Simulation summary

We ran LAK on r2SCAN geometries on an O atom (bonded to 4 In at 2.12 to 2.24 Å) in amorphous In-Zn oxide (In:Zn = 5:1) (defect-free, quenched sample 5) (remark: such values missed their lab check; a learned potential made the glass) and found that its quadrupole coupling C_Q of ¹⁷O is 2.35 MHz.

We ran r²SCAN on an O atom (bonded to 1 In, 1 Ga and 2 Zn; 2.58 Å from the defect) at an O vacancy holding one H (charge -1; as H on metal; the missing O was bonded to 1 In, 1 Ga and 1 Zn; nearest metals Ga at 1.8 Å, Zn at 1.9 Å, Zn at 2.5 Å, In at 2.7 Å and Ga at 3.6 Å) in a-InGaZnO (In:Ga:Zn = 2:1:2) (remark: such values missed their lab check; a learned potential made the glass; it may ionize in a larger cell; metals trap two of the electrons, and in HSE06 such forms are almost never as stable as charge +1) and found that its quadrupole coupling C_Q of ¹⁷O is -3.59 MHz and its field-gradient asymmetry η is 0.14.

We ran r²SCAN on an O atom (bonded to 2 In, 1 Ga and 1 Zn; 3.16 Å from the defect) at an O vacancy (charge 0; the missing O was bonded to 2 In and 1 Ga; nearest metals In at 1.7 Å, Ga at 1.8 Å, In at 2.6 Å, Zn at 3.7 Å and Ga at 3.8 Å) in a-InGaZnO (In:Ga:Zn = 10:1:1) (remark: such values missed their lab check; a learned potential made the glass) and found that its quadrupole coupling C_Q of ¹⁷O is -2.84 MHz and its field-gradient asymmetry η is 0.21.

When an O atom (bonded to 2 In and 1 Ga; 3.01 Å from the defect) at an O vacancy (charge +2; the missing O was bonded to 2 In and 1 Ga; nearest metals In at 2.2 Å, In at 2.3 Å, Ga at 2.8 Å, Ga at 3.3 Å and Ga at 3.5 Å) in amorphous In-Ga oxide (In:Ga = 1:2) is calculated with LAK on r2SCAN geometries (remark: such values missed their lab check; a learned potential made the glass; includes a lasting rearrangement of the glass), the quadrupole coupling C_Q of ¹⁷O is 3.68 MHz.

When an O atom (bonded to 3 In and 1 Zn at 1.99 to 2.31 Å) in a-InGaZnO (In:Ga:Zn = 2:1:1) (defect-free, melt-quenched sample 8) is calculated with r2SCAN with semicore states (remark: such values missed their lab check; a learned potential made the glass), the quadrupole coupling C_Q of ¹⁷O is -3.09 MHz.

We ran HSE06 on r2SCAN geometries on an O atom (bonded to 1 In and 3 Zn; 3.01 Å from the defect) at interstitial H (charge -1; as H on metal; nearest metals Zn at 1.6 Å, Zn at 1.7 Å, In at 2.9 Å, In at 2.9 Å and Zn at 3.0 Å) in a-InGaZnO (In:Ga:Zn = 1:1:4) (remark: such values missed their lab check; a learned potential made the glass; usually not the lowest form at this charge) and found that its quadrupole coupling C_Q of ¹⁷O is -2.19 MHz.

We ran LAK on r2SCAN geometries on an O atom (bonded to 3 Ga and 1 Zn; 3.54 Å from the defect) at interstitial H (charge -1; as a hydroxyl; nearest metals Ga at 2.4 Å, Ga at 2.5 Å, Ga at 2.6 Å, Ga at 2.6 Å and Ga at 2.9 Å) in amorphous Ga-Zn mixed oxide with a molar Ga-to-Zn ratio of 5:1 (remark: such values missed their lab check; a learned potential made the glass; metals trap two of the electrons; includes a lasting rearrangement of the glass; the sign means little, as η is near 1) and found that its quadrupole coupling C_Q of ¹⁷O is -2.47 MHz.

When an O atom (bonded to 2 In and 2 Zn; 3.70 Å from the defect) at an O vacancy holding one H (charge -1; as H on metal; the missing O was bonded to 1 In and 3 Zn; nearest metals Zn at 1.9 Å, Zn at 2.1 Å, Zn at 2.1 Å, In at 2.2 Å and Zn at 3.1 Å) in amorphous In-Zn mixed oxide with a molar In-to-Zn ratio of 1:3 is calculated with HSE06 on r2SCAN geometries (remark: such values missed their lab check; a learned potential made the glass; it may ionize in a larger cell; metals trap two of the electrons, and in HSE06 such forms are almost never as stable as charge +1), the quadrupole coupling C_Q of ¹⁷O is 3.00 MHz.